| compound | space group | case | functional | remark | 1/(e·abs(mean R_H)) at 295 K [×10²² cm⁻³] | Hall mobility per nanometre of carrier mean free path (T = 295 K) [cm2/V·s] |
|---|---|---|---|---|---|---|
| Au2GaMg | P63/mmc, #194 | DFT-r2SCAN optimised crystal structure | HSE06 + Boltzmann transport with a constant mean free path | the same calculation in r2SCAN missed its lab check; so anisotropic that a polycrystal's value can lie far from the mean | 2.20 | 2.03 |
| L12 TiIr3 | Pm-3m | r2SCAN structure | PBEsol + Boltzmann transport with a constant mean free path | the same calculation in r2SCAN missed its lab check | 3.91 | 2.07 |
| LaRuSi3 | I4mm, #107 | DFT-r2SCAN optimised crystal structure | PBEsol + Boltzmann transport with a constant mean free path | the same calculation in r2SCAN missed its lab check | 4.98 | 0.740 |
| LaPdCd2 | Cmcm | r2SCAN structure, axes a < c < b | r2SCAN with spin–orbit coupling + Boltzmann transport with a constant mean free path | the same calculation in r2SCAN missed its lab check; so anisotropic that a polycrystal's value can lie far from the mean | 1.95 | 1.42 |